{"formula": "the gas-phase reaction BiH2(NHMe) → BiH + MeNH2", "xc": "ωB97M-V//PBE0-D3(BJ)", "remark": "not checked against measurements; spin-orbit coupling is treated only roughly", "ΔrH(298 K) [kJ/mol]": -23.6, "reaction Gibbs energy, Δ_rG, at T = 298 K and p = 1 bar [kJ/mol]": -62, "reaction Gibbs energy, Δ_rG, at T = 500 K and p = 1 bar [kJ/mol]": -88, "reaction Gibbs energy, Δ_rG, at T = 700 K and p = 1 bar [kJ/mol]": -113}
{"formula": "Si2_ad → 2 Si_ad on Mo(321)", "xc": "harmonic transition-state theory on rev-vdW-DF2", "remark": "this method missed its lab check on barriers", "log10 of the reverse rate coefficient in s⁻¹ per surface site at 300 °C, for unit coverages of the reacting species": 8.3}
{"formula": "gas-phase reaction Pt(C5Me5)Me3 → Pt(C5Me5)Me2 + Me", "xc": "a collision-limit estimate on ωB97M(2)//PBE0-D3(BJ)", "remark": "not checked against measurements", "log10 of an upper bound on the high-pressure rate constant in s⁻¹ at 200 °C": -6.4, "log10 of an upper bound on the high-pressure rate constant in s⁻¹ at 300 °C": -2.0, "log10 of an upper bound on the high-pressure rate constant in s⁻¹ at 400 °C": 1.1}
{"formula": "hydroxylated monoclinic HfO2(-111), with 2.3 terminal OH and 2.3 bridging OH per nm²", "case": "surface O atom (bonded to Hf, and to Si of the adsorbate; 0.1 Å above the adsorbate-free surface's top heavy atom) beside reacted Si(nPr)Cl3 (split into C3H7Cl2Si (on Hf and O) and Cl (on Hf)), coverage 0.76 per nm²", "xc": "HSE06 ΔSCF on r²SCAN+rVV10 geometries", "remark": "its lab check passed, but had no case like this; other products may be lower", "O 1s core ionization energy (relative to the vacuum level of the surface with no adsorbate, calibrated using one experimental peak) [eV]": 535.86, "E_B(O 1s) − E_B(substrate O 1s) [eV]": 0.67}
{"formula": "a-Al2O3 with an OH site density of 7.2 sites/nm²", "case": "reaction TiCl4 → TiCl3* + Cl*, A = 1.11 nm² per cell", "xc": "rev-vdW-DF2//r²SCAN+rVV10", "remark": "r2SCAN+rVV10 missed its lab check on barriers; an unconfirmed saddle; one patch of a glass that a learned potential made; other bonds change too; the saddle may be that of another motion; the slab has a lower form", "activation energy from the adsorbed state [eV]": 0.36, "saddle-point energy relative to the isolated reactants [eV]": -0.91}
{"formula": "ion-pair production in the gas phase (e + SiFCl2 → SiCl2⁺ + F⁻ + e)", "xc": "B2GP-PLYP-D3(BJ)//ωB97X-D3(BJ)", "remark": "not checked against measurements", "thermochemical threshold E_th(0 K) [eV]": 10.79}
{"formula": "Cl atom loss from gaseous C2H5Cl to form C2H5", "case": "parent molecule: chloroethane", "xc": "CCSD(T)//ωB97X-D3(BJ)", "remark": "not checked against measurements", "bond strength (BDE, 0 K) [eV]": 3.55}
{"formula": "polar orthorhombic (Pca21) ZrO2", "case": "stress-free, uniform polarization reversal with oxygen crossing the cation planes, through Pbcm", "xc": "DFT-PBEsol", "remark": "not checked against measurements", "ferroelectric switching energy barrier [meV per formula unit]": 134.8, "spontaneous polarisation along c, taken as half the switched charge [μC/cm2]": 66.2}
{"formula": "H-Ge(111) surface with each top Ge atom singly terminated", "case": "etch step (*Ge)GeF3 + HF(g) → *GeH + GeF4(g) (HF breaking the last Ge-Ge back bond; once the site has reacted with 2 HF), simulation cell of 1.25 nm²", "xc": "transition-state theory on r²SCAN+rVV10", "remark": "this method missed its lab check on barriers; a barrierless path may exist; other bonds change too", "log10 of the reaction rate per free site in s⁻¹ from the gas phase at 1 Torr and 25 °C": -22.3, "log10 of the reaction rate per free site in s⁻¹ from the gas phase at 1 Torr and 250 °C": -11.6, "log10 of the reaction rate per free site in s⁻¹ from the gas phase at 1 Torr and 600 °C": -5.8, "log₁₀[k(25 °C)/s⁻¹] for reaction from the adsorbed complex": -19.3, "log₁₀[k(250 °C)/s⁻¹] for reaction from the adsorbed complex": -6.0, "log₁₀[k(600 °C)/s⁻¹] for reaction from the adsorbed complex": 1.1}
{"formula": "AlMe3 adsorbed on Si0.5Ge0.5(100)-(2×1), with one Cl on each dimer atom", "case": "coverage 0.82 × 10¹⁴ cm⁻², molecular state", "xc": "ωB97M-V//r²SCAN+rVV10", "remark": "not checked against measurements; one random arrangement of the alloy; counts from the monomer, though the vapour can be largely dimers; at best metastable, as a reacted form is lower in r2SCAN+rVV10", "adsorption energy (negative if bound) [eV]": -0.45}
{"formula": "amorphous InGaZnO4 (cooled at 3 K/ps)", "case": "O atom (neighbours In at 2.06 Å (which has 6 O), In at 2.09 Å (5 O), In at 2.13 Å (6 O)), defect-free, quenched sample 4, 1 eV broadening, energy scale calibrated to ZnO's measured peak", "xc": "r²SCAN with a full core hole", "remark": "such values missed their lab check; a learned potential made the glass", "O K-edge absorption onset at a cross section of 0.25 Mb [eV]": 531.24, "centroid energy of the O K-edge absorption spectrum between 528 and 548 eV [eV]": 538.38, "O K-edge XAS peak position (1st of 3 peaks) [eV]": 533.0, "position of the 2nd of 3 oxygen K-edge absorption peaks [eV]": 537.5, "photon energy at the 3rd of 3 O K-edge absorption maxima [eV]": 541.9}
{"formula": "a-SiO2 (4.1 Si-CH3/nm²)", "case": "reaction Mo(CO)6 → Mo(CO)5* + CO, A = 1.45 nm², P = 10 Pa", "xc": "transition-state theory on optB88-vdW//r²SCAN+rVV10", "remark": "not checked against measurements; may include the release of crowding strain; one patch of a glass that a learned potential made; the slab may have a lower form", "log10[k_des(product) (s⁻¹)] at 250 °C": 12.2}